We ran DFT-r2SCAN on an O atom (bonded to 2 In and 1 Zn; 3.89 Å from the defect) at an O vacancy (charge +2; the missing O was bonded to 2 In and 1 Ga; nearest metals In at 2.2 Å, Ga at 2.3 Å, In at 2.4 Å, In at 3.3 Å and Ga at 3.6 Å) in amorphous InGaZnO4 with a low mass density of 5.53 g cm⁻³ (remark: not checked against measurements; a learned potential made the glass; without the cell's charged background, about 0.2 eV higher per unit of positive charge; with the core hole its sign may differ) and found that its O 1s BE shift (initial state only) vs. mean O BE of the defect-free film is 0.38 eV and its change in the atom's initial-state O 1s binding energy on introducing the defect is 0.30 eV.
We ran rev-vdW-DF2 on the reaction CCHC* → CHC* + C* on Ru(0001) precovered with 3.9 CO per nm² (1.02 nm² cell) (remark: this method missed its lab check on clean surfaces' barriers) and found that its Ea from the adsorbed reactant is 1.04 eV, its activation barrier for the back reaction starting from separately adsorbed products is 1.20 eV and its ETS(covered) − ETS(clean), both relative to the gas phase is 0.16 eV.
When the reaction AsH3 → AsH2* + H* on bare Si(100), with buckled dimers (p(2×2)) (1.18 nm² cell, gas at 10 Pa) is calculated with transition-state theory on HSE06-D3(BJ)//r2SCAN+rVV10 (remark: r2SCAN+rVV10 missed its lab check on sticking probabilities; a lower path may exist), the kB T² d ln k/dT for the reaction from the adsorbed state at 250 °C is 0.23 eV, the decadic logarithm of the rate coefficient in s⁻¹ for reaction out of the adsorbed state at 250 °C is 10.2, the log10 of the back-reaction rate constant in s⁻¹ at 250 °C is -1.4 and the log10 of the reaction probability at 250 °C is 0.0.
We ran transition-state theory on HSE06-D3(BJ)//r2SCAN+rVV10 on dimethylbis(methylcyclopentadienyl)hafnium adsorbed on a full inhibitor layer of acetic acid (bound by AcOH + NH2* → C2H3O2* + NH3; 4.3 per nm²), less one molecule per cell, on amorphous Si3N4 surface with 4.3 NH2 nm⁻² and 4.3 NH nm⁻² (1.16 nm² periodic slab, gas held at 10 Pa) (remark: not checked against measurements; crowded by its periodic images; one patch of a glass that a learned potential made; the slab has a lower form; with estimated vibrations) and found that its log10 of the equilibrium fractional coverage of the molecular (non-dissociated) precursor state at 250 °C, ignoring its reactions is -5.9.
We ran rev-vdW-DF2 on an antiparallel bilayer of PtSe2 midway between AbC AcB and AbC BaC stacking (at +4% biaxial strain, sites lettered from the bottom, anions in capitals) (remark: not checked against measurements; sensitive to the choice of valence shells) and found that its relative stacking energy (AbC AcB set to zero) is 35.33 meV per unit cell and its van der Waals gap (distance between facing atomic planes) is 2.812 Å.
We ran optB88-vdW//rev-vdW-DF2 on the net process consuming one MoCl5(g) and 5/4 Si2H6(g) and releasing 5/2 SiCl2(g) and 15/4 H2(g) per atom of solid Mo deposited (remark: this method missed its lab check, putting depositions too far uphill) and found that its reaction energy (electronic) is 0.23 eV, its Gibbs free energy of reaction at 200 °C and 1 bar partial pressure of each gas is -2.42 eV, its Gibbs free energy of reaction at 300 °C and 1 bar partial pressure of each gas is -2.91 eV and its Gibbs free energy of reaction at 400 °C and 1 bar partial pressure of each gas is -3.41 eV.
When the reaction CoCl(CO)2(g) + e⁻ → Co(CO)2⁺(g) + Cl⁻(g) + e⁻ is calculated with PBE0-D3(BJ)//ωB97X-D3(BJ) (remark: not checked against measurements), the thermodynamic threshold energy at 0 K is 7.25 eV.
When the reaction [C5H7O2]* + Mo(PhEt)2 → [C5H7O2]Mo(PhEt)* + PhEt (Mo(PhEt)2 = bis(ethylbenzene)molybdenum) at a full inhibitor layer of acetylacetone (enol) (bound by Hacac + OH* → C5H7O2* + H2O; 3.6 per nm²) on amorphous Al2O3 with 7.2 OH/nm² (1.11 nm² supercell) is calculated with r2SCAN+rVV10 (remark: not checked against measurements; from a constrained structure, not a true saddle; one patch of a glass that a learned potential made; the slab has a lower form; the top may be a constrained point on the way into the layer; the true top may be higher), the transition-state energy referenced to the reactants at infinite separation is 1.68 eV.
We ran r2SCAN+rVV10 on GaN with dual cation substitution by Mg (12.5%) and Si (12.5%) in the layered-hexagonal (h-BN-type) phase, layers held planar (fully relaxed, single Ga36Mg6Si6N48 SQS) (remark: not checked against measurements) and found that its unit-cell parameter a is 3.311 Å and its unit-cell edge c is 4.553 Å.
When the reaction O-H* + MoCl5 → O-MoCl4* + HCl on amorphous HfO2 with 6.7 OH/nm² (1.19 nm² periodic slab, gas held at 10 Pa) is calculated with transition-state theory on ωB97M-V//r2SCAN+rVV10 (remark: r2SCAN+rVV10 missed its lab check on sticking probabilities; includes a rearrangement of the surface; one patch of a glass that a learned potential made; the saddle may be that of another motion; with estimated vibrations), the kB T² d ln k/dT for the reaction from the adsorbed state at 250 °C is 0.82 eV and the decadic logarithm of the rate coefficient in s⁻¹ for reaction out of the adsorbed state at 250 °C is 4.1.
We ran RPBE-D3//r2SCAN+rVV10 on isobutane adsorbed on α-cristobalite SiO2(101) with 4.9 single silanols per nm² (molecularly adsorbed at 0.61 per nm²) (remark: the same calculation in r2SCAN+rVV10 missed its lab check) and found that its binding energy to the surface (negative if bound) is -0.35 eV.
We ran DFT-PBEsol on rock salt AlN with Li on 4.17% of the cation sites and Ti on 8.33% of the cation sites (stress-free, one quasi-random Al42Ti4Li2N48 cell) (remark: the same calculation in r2SCAN+rVV10 missed its lab check) and found that its ΔE vs. wurtzite (B4) is 123.6 meV per formula unit.
When the reaction [C6H12S]H* + RuO4 → [C6H12S]ORuO2(OH)* at a full inhibitor layer of hexanethiol (bound by HexSH → C6H13S* + ½ H2; 6.1 per nm²) on bare Cu(111) (1.48 nm² cell) is calculated with r2SCAN+rVV10 (remark: not checked against measurements; other bonds change too), the reaction energy to the adsorbed products, relative to the separated reactants is -1.80 eV.
When the gas-phase dissociative electron attachment e⁻ + GaCl(NMe2) → GaCl + NMe2⁻ is calculated with B2GP-PLYP-D3(BJ)//ωB97X-D3(BJ) (remark: not checked against measurements), the thermodynamic threshold energy at 0 K is 0.45 eV.
When C2H6 adsorbed on Al-terminated θ-CuAl2(001) is calculated with optB88-vdW//rev-vdW-DF2 (remark: the same calculation in rev-vdW-DF2 missed its lab check), the ΔE_ads (negative for stable adsorption) is -0.25 eV and the formation energy (reference species: CH4(g), H2(g)) is 0.46 eV.
When the gas-phase reaction Al(Me-amd)Cl2 → Al(Me-amd)Cl + Cl (Me-amd: N,N'-dimethylacetamidinate) is calculated with optB88-vdW//PBE0-D3(BJ) (remark: not checked against measurements), the ΔH_298K of reaction is 496.5 kJ/mol.